Calculated properties

* In2Ga5As2Sb5 [Imm2], neutral As-on-Sb antisite (next to 4 Ga), 28-atom cell, from the pure elements: MACE-MPA-0 (machine-learned potential) formation energy -0.12 eV
* HfMoO₄ (1 0 0) surface [Cmmm], 13.4 Å thick film: HSE06 ionization energy 5.47 eV